First-principles data

Task: estimate the MACE-MPA-0 (machine-learned potential) result for Ba2InO3Cl in #129.
Answer: formation energy from the elements -2.4 eV per atom

Q: What does r²SCAN+SOC give for MgHgS2 in Pmn21?
A: The formation energy from the elements is -1.0 eV per atom.